First-principles data

amorphous SiO2 with 4.1 OH per nm², reaction O-H* + O-Pd(hfac)* → (O)2Pd* + Hhfac (later ligand exchange; following O-H* + Pd(hfac)2 → O-Pd(hfac)* + Hhfac; the grafted Pd is bonded to one O and one OH of the surface), 1.45 nm² cell by r2SCAN+rVV10 (remark: may be largely strain; one patch of a glass that a learned potential made) → Pd–O interatomic distance for the new bond in the product structure 1.89 Å
titanium monosilicide (space group Pnma), phosphorus interstitial defect, preferred site, P chemical potential from P2(g) by r2SCAN+rVV10 on rescaled r2SCAN geometries (remark: not checked against measurements) → energy of solution ΔE_sol (ZPE not included) 1.91 eV, heat of solution with the ZPE correction calculated in r2SCAN 1.95 eV
Al3 Ru2 (space group I4/mmm), vacancy-assisted scandium migration, occupying the Ru lattice site, associated with a missing Ru atom by PBEsol on r2SCAN geometries (remark: the same calculation in r2SCAN missed its lab check; a structure wasn't relaxed in its final electronic state; an upper bound) → Q at fixed vacancy concentration 2.73 eV
a parallel bilayer of MgBr2 on ZrSe2 in AbC AbC stacking, sites lettered from the bottom, anions in capitals, strained to a common lattice by rev-vdW-DF2 (remark: not checked against measurements) → dipole potential step (upper vacuum relative to lower vacuum) 146.7 mV, ω_shear (rigid layers) 16.0 cm⁻¹, rigid-layer breathing mode frequency 31.6 cm⁻¹
W self-diffusion along the Σ5 (001) twist grain boundary in bcc W by DFT (PBEsol) (remark: the same calculation in r2SCAN missed its lab check) → Em^vac along [310] for W 0.82 eV, Em^vac along [-130] for W 0.82 eV, Em of the W self-interstitial along [310] 0.45 eV, Em of the W self-interstitial along [-130] 0.45 eV
pentatitanium trisilicide (space group P6_3/mcm), He bound to the Ti vacancy, lowest of the inequivalent Ti sites, He with 8 Ti and 6 Si neighbours, vacancy formation included, He referenced to He gas, removed Ti to the pure element by RPBE on rescaled r2SCAN geometries (remark: not checked against measurements) → energy of solution ΔE_sol (ZPE not included) 4.15 eV, heat of solution with the ZPE correction calculated in r2SCAN 4.23 eV
the reaction Si3H8* → SiH3SiH2* + SiH3* on Si-terminated IrSi(011) (axes b < a < c) precovered with 7.6 Si per nm², 1.57 nm² cell by r2SCAN+rVV10//rev-vdW-DF2 (remark: not checked against measurements) → reaction energy E_rxn, non-interacting separate adsorbates -1.40 eV
single Ag adatom at a close-packed step of fcc Co(100) by transition-state theory on r2SCAN+rVV10 with RPBE's prefactor (remark: this method missed its lab check on barriers) → Γ_edge per path for hops along the step foot at 25 °C 2.3e+09 s⁻¹, Γ_edge per path for hops along the step foot at 100 °C 8.8e+09 s⁻¹, Γ_edge per path for hops along the step foot at 250 °C 4e+10 s⁻¹
unfunctionalized MgO(100), ordered monolayer of the alcohol C10H5F17O (R-OH → RO* + H*, R = 1H,1H,2H,2H-perfluorodecyl, H* on a surface anion), 2.84 × 10¹⁴ molecules/cm², 1 per cell by BEEF-vdW on rev-vdW-DF2 geometries (remark: not checked against measurements; protons moved, so the layer isn't quite the equation's product) → monolayer formation energy per molecule from the uncoated substrate and the vapor (negative values favorable) -1.31 eV
hexagonal lanthanum sesquioxide (space group P-3m1), complex formed by yttrium substituting for lanthanum and aluminum substituting for lanthanum, charge -1, spin 1/2, about Cs symmetry, nucleus: La with 7 O at 2.41 to 2.94 Å, 3.64 Å from the atom with the most spin, mean of 2 alike by DD-PBE0 on HSE06 geometries → Voronoi spin population of the atom 0.105 electrons
an extra Ni atom in amorphous Zr2Al2O7, mean over cells' lowest sites by DD-PBE0 on r2SCAN geometries (remark: not checked against measurements; a learned potential made the glass; charge or spin leaves the guest in some cells; an electronic state is unsure) → E(+/0) - E_VBM 4.76 eV, E(0/-) - E_VBM 4.89 eV
clean Ru(0001) surface, C atom (bonded to H, O and 2 C; one of 4 alike) of intact adsorbed Ti(OiPr)4, at a coverage of 0.63/nm² by RPBE ΔSCF on r2SCAN+rVV10 geometries (remark: not checked against measurements) → core-level C 1s binding-energy shift (relative to C bonded to H, O and 2 C in gaseous Ti(OiPr)4, after adding the adsorbate-free surface's work function) -0.66 eV
beta-Ga2O3 (space group C2/m), Fe on Ga's site next to In on Ga's site, charge +1, spin 2, on the Ga site with 6 O at a mean 2.00 Å and the Ga site with 6 O at a mean 2.00 Å, about C1 symmetry, nucleus: Fe with 6 O at 1.82 to 2.10 Å, part of the defect and with the most spin by HSE06 hybrid DFT (remark: transition-metal guests' couplings missed their lab check; the ground state is unsure; the orbital term is left out, and may be large) → ⁵⁷Fe isotropic HFC constant -17.0 MHz, anisotropic ⁵⁷Fe hyperfine coupling constant b (A∥ = a + 2b) 3.13 MHz
N_O near the a-SiO2/a-InGaZnO4 interface, d = 0.3 Å from interface 1 into a-SiO2, first shell 1 In / 1 Si / 1 Zn by HSE06 hybrid DFT (remark: one site in one model; a metastable level; includes a wider rearrangement of the stack; not converged with the cell's size; this method missed its lab check) → thermodynamic transition level ε(+3/+2) relative to the valence band maximum of amorphous InGaZnO4 2.01 eV, separation between the amorphous InGaZnO4 conduction-band edge and the +3/+2 trap level, EC − Et 0.61 eV, thermodynamic transition level ε(+3/+2) relative to the valence band maximum of amorphous SiO2 2.41 eV, separation between the amorphous SiO2 conduction-band edge and the +3/+2 trap level, EC − Et 5.06 eV, thermodynamic transition level ε(+2/+1) relative to the valence band maximum of amorphous InGaZnO4 1.33 eV, separation between the amorphous InGaZnO4 conduction-band edge and the +2/+1 trap level, EC − Et 1.30 eV
tetragonal SrTiO3 (space group I4/mcm), Cu on Ti's site, net spin 1 μB at charge +2 and 0 μB at charge +1 by r2SCAN meta-GGA (remark: depends on the cell's size; may include a distortion of the host itself; such barriers missed their lab check, and real ones can be far lower) → classical electron-capture energy barrier from the crossing of the configuration-coordinate curves, initial charge +2 0.50 eV
Si0.5Ge0.5(100) with OH bonded to each dimer's Si and H bonded to its Ge, alternating from side to side along the dimer row, band of the Ge-H stretch of GeH bonded to three Si (one mode per cell) at the reacting site after the step O-H* + MoO2Cl2 → O-MoO2Cl* + HCl, supercell cross-section 1.2 nm² by rev-vdW-DF2 (remark: one random arrangement of the alloy; the product may have lower forms) → harmonic normal-mode frequency 2005 cm⁻¹
monoclinic zirconium(IV) oxide (space group P2_1/c), complex formed by magnesium substituting for zirconium and germanium substituting for zirconium, lowest-energy configuration for each charge state by HSE06 hybrid DFT (remark: the pair may not be bound; its two charges lie on unlike sites or axes; not checked against measurements) → E(2-/4-) - E_VBM 4.12 eV, ∂(ε(-2/-4) − E_VBM)/∂P 42 meV/GPa, pressure coefficient of EC − ε(-2/-4) -46 meV/GPa
amorphous indium-gallium oxide (1:2 In:Ga), O atom (bonded to 1 In and 2 Ga; 3.41 Å from the defect) at an O vacancy holding one H (charge +1; as H on metal; the missing O was bonded to 2 In and 1 Ga; nearest metals Ga at 1.9 Å, In at 2.7 Å, Ga at 3.0 Å, Ga at 3.2 Å and In at 3.2 Å) by HSE06 on r2SCAN geometries (remark: such values missed their lab check; a learned potential made the glass) → C_Q (e²qQ/h) of ¹⁷O 5.90 MHz
underdense amorphous InGaZnO4 of density 5.53 g/cm³, O atom (neighbours Ga at 1.81 Å (which has 4 O), Ga at 1.88 Å (4 O), In at 2.18 Å (4 O); 3.3 Å from the defect) at an O vacancy with one H 2.4 Å away (charge 0; as H on metal; the missing O was bonded to 2 In and 1 Zn; the metals nearest to the vacant site are In at 1.9 Å, In at 2.3 Å, Zn at 2.4 Å, In at 3.2 Å and Zn at 3.3 Å) by HSE06 on r2SCAN geometries (remark: not checked against measurements; a learned potential made the glass; this form is never the stable one in HSE06) → ¹⁷O isotropic hfcc -59.7 MHz, ¹⁷O hyperfine tensor eigenvalue closest to zero -53.0 MHz, intermediate-magnitude principal component of the oxygen-17 hyperfine interaction -53.2 MHz, principal ¹⁷O HFCC (largest in magnitude) -72.9 MHz
GeO2 film on the Ge(001) substrate, Ge atom (bonded to 1 O at 1.76 Å and 3 Ge at 2.52 to 2.67 Å; 1.4 Å from the defect's centre; 1.4 Å into the Ge from the interface) at an O vacancy (charge 0; 0.9 Å into the Ge from the interface) in a stack by HSE06 ΔSCF (remark: atoms' shifts narrowly missed their lab check; one small model of the interface) → Ge 2p binding energy shift with respect to the average in the interior of defect-free germanium 0.53 eV
product complex of the gas-phase ligand exchange Cu(iPr-amd) + SiCl4 → CuCl + SiCl3N(C(CH3)(NCH(CH3)2))(CH(CH3)2), singlet; iPr-amd: N,N'-diisopropylacetamidinate by PW6B95-D3(BJ)//ωB97X-D3(BJ) (remark: not checked against measurements) → relative enthalpy ΔH at 298 K (isolated reactants taken as zero) -204.2 kJ/mol
4H-SiC (space group P63mc), Nb on Si's site, 4H polytype, charge -1, spin 1, on the quasi-cubic site of Si, about C3v symmetry, nucleus: C with 3 Si at 1.83 to 1.84 Å and 1 Nb at 2.08 Å, 2.08 Å from the atom with the most spin, mean of 3 alike by r2SCAN on HSE06 geometries (remark: in a test radical the isotropic part was over 25% off the all-electron value) → carbon-13 contact hyperfine coupling -4.41 MHz, b(¹³C) (where A∥ = a + 2b) 1.12 MHz
first transition state in the aqueous cleavage of the B-O bond of B(OH)2-OSi(OH)3 (a cluster model of borosilicate glass) by F⁻, no further explicit waters, etchant at 1 mol/L, associative path; at this point: B-F forms by ωB97M-V/SMD//B3LYP-D4 → Wiberg index of the scissile B–O bond to the leaving group 0.89, IAO-derived charge of the boron center 0.94 e, IAO charge on the leaving O -0.90 e, bond order (Wiberg) of the nascent B–F bond 0.22
monoclinic (P21/c) Hf0.5Zr0.5O2 with Al on 6.25% of the cation sites and Cl on 3.12% of the anion sites, stress-free, one quasi-random Hf15Zr15Al2O62Cl2 cell by r2SCAN+rVV10 (remark: not checked against measurements) → theoretical E_gap (counting any defect levels) 4.27 eV